Computed values

compound & symmetry & system & lab value & method & remark & specific surface energy [J/m^2] \\
\hline
face-centered cubic gold(211) & - & - & Au (Fm-3m): mean surface energy 1.41 J/m² (near melting point) & DFT-r2SCAN & - & 1.0 \\
Li₄TeI₂(0001) & P-3m1, no. 164 & - & - & r2SCAN+rVV10 & - & 0.1 \\
La₂Ni₂Cd(110) & P4/mbm, no. 127 & nonmagnetic calculation & - & r2SCAN+rVV10 & - & 1.2 \\
CrBe₃(211) & Pm-3m, no. 221 & nonmagnetic calculation & - & DFT-PBE & - & 3.3 \\
double perovskite Ba₂YSbO₆(210) & Fm-3m, no. 225 & - & - & DFT-r2SCAN & - & 1.4 \\
marcasite iron disulphide(110) & - & nonmagnetic calculation & - & DFT-r2SCAN & may be polar & 1.5 \\
PtBe₂(211) & Fd-3m, no. 227 & - & - & DFT-PBE & - & 1.8 \\
Yb2MgSi2 & P4/mbm & (110) surface & - & r2SCAN+rVV10 & - & 1.4 \\
aluminium arsenate (AlAsO₄) & I4₁md, no. 109 & (110) slab & - & r2SCAN+rVV10 & - & 1.4 \\
Pr₄MgNi(110) & F-43m, no. 216 & nonmagnetic calculation & - & DFT-r2SCAN & - & 1.0 \\
CsCl-type LaTl(110) & Pm-3m, no. 221 & - & - & DFT-PBE & - & 0.7 \\
HgAs₂O₆(11-20) & P-31m, no. 162 & - & - & r2SCAN+rVV10 & - & 0.9 \\
La₃Mg₃Ni₂Zn(21-31) & P-62m, no. 189 & nonmagnetic calculation & - & DFT-r2SCAN & - & 1.0 \\
CuAl₇As₈(311) & F-43m, no. 216 & - & - & DFT-r2SCAN & - & 0.9 \\
CsPt₂B₂(101) & I4/mmm, no. 139 & - & - & r2SCAN+rVV10 & - & 0.6 \\
Pd₈P(101) & P4/nmm, no. 129 & - & - & DFT-r2SCAN & - & 1.6 \\
CsTlF2 & Pmmn & (111) surface & - & r2SCAN+rVV10 & - & 0.3 \\
SrPd₅(20-21) & P6/mmm, no. 191 & - & - & DFT-r2SCAN & - & 1.4 \\
CsAu₄Sn₂(010) & Fmm2, no. 42 & - & - & DFT-r2SCAN & - & 0.2 \\
TaCrSi(101) & Pnma, no. 62 & - & - & DFT-r2SCAN & - & 2.7 \\
cerium nickel borocarbide (CeNi₂B₂C) & I4/mmm, no. 139 & (110) slab & - & DFT-r2SCAN & - & 1.8 \\
BaPdH(10-2) & P2₁/c, no. 14 & - & - & DFT-r2SCAN & - & 0.5 \\
Na₃Ca₂BiO₆(103) & Fddd, no. 70 & - & - & r2SCAN+rVV10 & - & 0.9 \\
CsCl-type PdBe(101) & - & - & - & DFT-PBE & - & 1.6 \\